Simulation summary

- alpha-quartz silica in P3_221, H_i-C_O, charge 0, C1 symmetry, local vibrational mode: the highest of 2, mainly a stretch of C-H: r2SCAN 1D anharmonic fundamental frequency along this mode 3074 cm-1, anharmonic wavenumber of the first overtone 6041 cm-1, anharmonically corrected fundamental band position after H-to-D exchange 2275 cm-1, hydrogen-to-deuterium ratio of anharmonic vibrational wavenumbers 1.351, percentage change in wavenumber from harmonic to anharmonic -3.4 %
- a-In–Ga–Zn–O with cation ratio In:Ga:Zn = 5:1:3, O atom (neighbours In at 2.12 Å (which has 5 O), In at 2.13 Å (5 O), In at 2.28 Å (5 O), In at 2.45 Å (5 O); 2.85 Å from the defect) at an O vacancy (charge +1; the missing O was bonded to 2 In, 1 Ga and 1 Zn; nearest metals In at 2.1 Å, Zn at 2.3 Å, In at 2.6 Å, In at 3.2 Å and Ga at 3.2 Å): HSE06 on r²SCAN geometries (remark: not checked against measurements; a learned potential made the glass; it may ionize in a larger cell; this form is never the stable one in HSE06) ¹⁷O isotropic hyperfine coupling constant -65.2 MHz, principal ¹⁷O hyperfine coupling constant of smallest magnitude -58.7 MHz, ¹⁷O HFC tensor principal value of intermediate magnitude -59.0 MHz, principal value of A(¹⁷O) with the largest magnitude -77.9 MHz
- gas-phase dissociation Zn(SiMe3)2 → Zn(SiMe3) + SiMe3: ωB97M-V//ωB97X-D3(BJ) (remark: not checked against measurements) bond dissociation energy D_0 2.77 eV
- beta-silicon nitride, N_i defect, N↑ − N↓ equivalent to 1 μB at q = +2 and 0 μB at q = +1: DD-r²SCAN (2+/1+) level relative to the valence band maximum 0.79 eV, (2+/1+) level's depth below the conduction band minimum 6.16 eV
- monoclinic AuAl in P2_1/m, Al–vacancy pair on the Au sublattice, β = 92°: RPBE + transition-state theory with r²SCAN vibrations (remark: the same calculation in r2SCAN missed its lab check on diffusion in compounds; a lower path may exist; the path runs obliquely to this direction) log D_defect (D in cm²/s, base 10) at 300 °C across (001) -11.3
- substitutional N on the O site in amorphous Ga-Zn-O (Ga:Zn = 2:1), O site, original bond lengths Ga–O 1.94 Å, Zn–O 1.97 Å, Zn–O 1.98 Å, Ga–O 2.13 Å: r2SCAN (remark: a learned potential made the glass; not checked against measurements, and a related check on crystals missed; a single hole may be bound too weakly; one site in one model) effective U of the defect 0.07 eV
- thermal ALD of IrAl on Al/Ir-terminated IrAl(110) from Ir(Me-amd)(CO)2, then AlCl3, then H2, doses: 10 Pa for 2 s then 100 Pa for 10 s then 100 Pa for 10 s, with 5 s purges, Me-amd: N,N'-dimethylacetamidinate: a mean-field microkinetic model on RPBE//rev-vdW-DF2 (worse than guessing on published processes) (remark: this model missed its lab check; growth from the precursor alone may be false; the precursor already loosens a ligand as it lands; the model has no sink for the precursor's carbon, so any that stays limits growth; unlimited, CVD-like growth from an endless supply of gas, off the film's composition) net Al gain per ALD cycle at a substrate temperature of 300 °C 0.00 atoms/nm², net Ir gain per ALD cycle at a substrate temperature of 300 °C 63 atoms/nm²
- Pd2Si in P-62m, (10-11) surface, outer planes as cut: Pd/Pd/Si/PdSi at depths of 0.0/0.5/0.7/1.2 Å: RPBE//rev-vdW-DF2 (remark: not checked against measurements) work function φ 4.44 eV; vs experiment: Pd2Si (P-62m): work function 5.1 eV
- the reaction AlCl3* → AlCl2* + Cl* on Al/Ni-terminated NiAl(110): optB88-vdW//rev-vdW-DF2 (remark: the same calculation in rev-vdW-DF2 missed its lab check) activation energy from the adsorbed reactant 0.40 eV, transition-state energy referenced to the vapour-phase reactant -1.33 eV
- SiO2 on the (110) surface of Si0.75Ge0.25 constrained in plane to the silicon lattice, Ge atom (bonded to 2 Si at 2.38 to 2.39 Å and 2 Ge at 2.43 to 2.44 Å; 8.7 Å into the Si0.75Ge0.25 from the interface) in a stack: PBEsol ΔSCF on HSE06 geometries (remark: atoms' shifts narrowly missed their lab check; one small model of the interface) Ge 2p core-level shift with respect to the mean binding energy in the Si0.75Ge0.25 interior 0.03 eV, initial-state Ge 2p binding-energy shift with respect to the average line position in the Si0.75Ge0.25 interior 0.05 eV, total minus initial-state Ge 2p core-level shift (both relative to the mean line inside the Si0.75Ge0.25) -0.02 eV
- t-phase Hf0.5Zr0.5O2 (P42/nmc) with 3.12% Sr (cation-site basis) and 1.56% compensating O vacancies (O-site basis), Zr16Hf15SrO63 SQS supercell, one configuration, matched to the polar phase's (111) plane at -3% biaxial strain, own lowest-energy orientation: LDA (remark: not checked against measurements; the tetragonal cell is distorted, and is tetragonal only on average) minimum pseudocubic lattice parameter 5.065 angstrom, middle pseudocubic lattice parameter 5.072 angstrom, longest pseudocubic axis 5.168 angstrom
- gas-phase reaction CrI → Cr + I: ωB97M(2)//PBE0-D3(BJ) enthalpy of bond dissociation at 298 K 265.2 kJ/mol
- (100) crystal face of the δ form of ZnCl2, reaction Zn* + N2H4(g) → Zn(N2H4)* at a top Zn atom (originally bonded to 4 Cl), in-plane supercell area: 1.82 nm2: r²SCAN+rVV10 (remark: not checked against measurements) ΔE of ligand uptake -0.93 eV
- Si(100)-(2×1), with one Cl on each dimer atom, etch step (*Si)2SiCl2 + Cl(g) → (*Si)SiCl3 + *Si• (Cl• breaking the Si-Si back bond; once the site has reacted with 1 Cl2), 1.18 nm² cell: transition-state theory on RPBE//r²SCAN+rVV10 (remark: r2SCAN+rVV10 missed its lab check on barriers; includes the strain of a crowded layer; semilocal DFT tends to lower or remove radicals' barriers; the path was followed in a higher electronic state; the saddle may be that of another motion) log10 k_ads→TS (s⁻¹) at 25 °C, adsorbed state as reactant 4.5, log10 k_ads→TS (s⁻¹) at 250 °C, adsorbed state as reactant 7.8, log10 k_ads→TS (s⁻¹) at 600 °C, adsorbed state as reactant 9.6
- gas-phase reaction Al(EtCp)(CH3)2 → Al(cyclo[C(CH2CH2)CHCHCHCH])(CH3) + CH4: r²SCAN+rVV10//PBE0-D3(BJ) (remark: the same calculation in ωB97M-V missed its lab check on main-group barriers) enthalpy barrier at 298 K for one step 186.4 kJ/mol
- CCN* ⟶ C2* + N* at the Si-terminated (011) facet of IrSi (lattice constants b < a < c): rev-vdW-DF2 (remark: a much lower path may exist) breaking C-N bond distance at the TS 2.06 angstrom, TS imaginary mode frequency with a frozen slab (absolute value) 454 cm-1, net Bader charge on the adsorbate in the activated complex -1.53 e, zero-point energy contribution to the forward activation barrier -0.06 eV